Computed values

SevenNet-l3i5 (machine-learned potential) gives TiNi2Cu (I-4m2) an elastic stiffness constant C44 of 80.92 GPa, a ν_VRH of 0.355, a v_L (polycrystal) of 5.604 km s⁻¹, a transverse sound velocity v_t of the polycrystalline aggregate of 2.656 km s⁻¹ and a Debye temperature from elastic constants of 387.8 K.